First-principles data

the La$_2$YSi$_2$ (110) surface (P4/mbm) (La termination above Si) was studied in r2SCAN meta-GGA, where its work function Φ equals 2.43 eV.